Task: estimate the PBE0 result for nitrogen substituting for oxygen (NO) (site 3 of 4) in lanthanum iron oxide La₃FeO₆ (Cmc2₁, no. 36) (8.33% N doping) (remark: doubtful).
Answer: calculated widest gap near the Fermi level 2.735 eV

Task: estimate the MACE-MPA-0 (machine-learned potential) result for the (110) surface of NbPtSi (Pnma) (9.8 Å film).
Answer: surface energy 2.04 J/m2

Task: estimate the SevenNet-l3i5 (machine-learned potential) result for a neutral Ge vacancy (site 5 of 8) in Ge8SSe3Te4 (Pm) (32-atom cell, from the pure elements) (remark: doubtful: it includes the strain energy of another functional's geometry).
Answer: formation energy 0.06 eV

Task: estimate the BEEF-vdW result for the neutral lithium interstitial (Liᵢ) in scandium gold oxide ScAuO₃ (Cmmm, no. 65) (30-atom cell, chemical potentials of the pure elements) (remark: doubtful: it includes the strain energy of another functional's geometry).
Answer: formation energy -1.91 eV

Q: What does r2SCAN meta-GGA give for ScBi2S4Cl (C2/m)?
A: The calculated band gap is 2.08 eV.

Task: estimate the HISS result for gadolinium substituting for calcium (GdCa) in brownmillerite C2A (1/8 substitution).
Answer: calculated widest gap near the Fermi level 4.705 eV, calculated gap between filled and empty levels 0.999 eV, net spin moment of the cell 6 μB and largest spin moment on one atom 6.831 μB

Task: estimate the r²SCAN+SOC result for a sheet of W2S3Te (C2/m) (1 layer).
Answer: mean electron effective mass 0.48 m_e

Task: estimate the r2SCAN meta-GGA result for Au₁₂AgIn₃ intermetallic (Amm2, no. 38).
Answer: lattice constant a 5.769 Å, lattice constant b 9.694 Å and lattice constant c 10.38 Å

Task: estimate the HSE06 hybrid DFT result for the yttrium chromium manganese oxide Y₂CrMnO₆ (P2₁/c, no. 14) (remark: not the ground state).
Answer: volume 11.0 Å³/atom

Task: estimate the r2SCAN meta-GGA result for Mn₆CN₂ (P3̄1m, no. 162).
Answer: net magnetic moment 1.69 μB/atom

Task: estimate the optB86b-vdW result for ScCu₅ intermetallic (F4̄3m, no. 216).
Answer: density of states within about 0.4 eV of the Fermi level 0.529 states/eV per atom

Q: What does r2SCAN meta-GGA give for the (100) surface of MgAg2GeSe4 (I-4) (5.9 Å film)?
A: The ionization energy is 5.90 eV.